DFT results

* Ti dopant at a twin boundary on the (21-31) plane of hcp ruthenium, GB solute coverage = 1.07 atoms nm⁻²: RPBE (remark: the same calculation in r2SCAN missed its lab check) ΔE_seg of the lowest-energy segregation site vs. the most stable bulk Ru site (negative = favourable) -0.48 eV